With DFT (LDA), we obtain for AlBAs2 (No. 115) (+1.6% axial strain along [001] at fixed cross-section) an E(ε) − E(0) of 2.553 meV atom⁻¹ and an applied uniaxial stress (σ > 0 for tension) of 3.115 GPa.

Calculations on 3R-silver gallate (-3% axial strain along [0001] at fixed cross-section) with DFT (PBEsol) yield an E(ε) − E(0) of 16.20 meV atom⁻¹ and an applied uniaxial stress (σ > 0 for tension) of -14.62 GPa.

Calculations on Sc2InAlN4 (R-3m) (+1.5% biaxial strain in the (0001) plane, other dimensions held) with DFT (PBEsol) yield an E(ε) − E(0) of 7.633 meV atom⁻¹ and a mean in-plane stress σ_∥ (positive = tensile) of 7.580 GPa.

With DFT (LDA), we obtain for ordered GaP0.5Sb0.5 (No. 160) ((0001) biaxial strain, ε_∥ = +2.4%, ε_⊥ = 0) an E(ε) − E(0) of 13.20 meV atom⁻¹ and a mean in-plane stress σ_∥ (positive = tensile) of 3.473 GPa.

With DFT (PBEsol), we obtain for WRh (No. 51) (under biaxial strain of -1.2% in the (010) plane) (remark: doubtful) an E(ε) − E(0) of 9.189 meV atom⁻¹.

With DFT (PBEsol), we obtain for Ca3SeC3 (P-6m2) (-2.25% uniaxial strain along [0001]) an E(ε) − E(0) of 4.253 meV atom⁻¹ and an applied uniaxial stress (σ > 0 for tension) of -2.861 GPa.

Calculations on bcc vanadium metal (+1.5% axial strain along [111] at fixed cross-section) with PET-OMAD-S (machine-learned potential) yield an E(ε) − E(0) of 1.397 meV atom⁻¹ and an applied uniaxial stress (σ > 0 for tension) of 2.285 GPa.

Calculations on MgZn2O3 (No. 139) (under biaxial strain of +0.75% in the (001) plane) with DFT (r2SCAN) yield an E(ε) − E(0) of 0.880 meV atom⁻¹ and a mean in-plane stress σ_∥ (positive = tensile) of 1.978 GPa.